r²SCAN gives neutral Sb_i in InAl5As5Sb (space group No. 6) (24-atom cell, chemical potentials of the pure elements) a formation energy of 3.82 eV.

r²SCAN predicts that a thin film exposing the (10-10) face of Nb2Co3Sn (thickness: approx. 9 Å, indexing: ordered cell, substitution: Pt for outermost Co) has a N(E) within ~0.2 eV of EF of 1.157 states/eV per atom.

r²SCAN gives Cu_Mg in MgLa2MnO6 (space group No. 148) (site fraction 1/4) a M_tot per cell of 13 Bohr magnetons and a highest spin moment of any atom of 2.599 Bohr magnetons.

HSE06 gives Fe_Mo (next to 4 Mo and 4 W) in ordered W0.25Mo0.75 (space group No. 225) (Fe doping level: 8.33%) a calculated highest occupied to lowest unoccupied eigenvalue gap of 0.000 eV and a highest spin moment of any atom of 2.987 Bohr magnetons.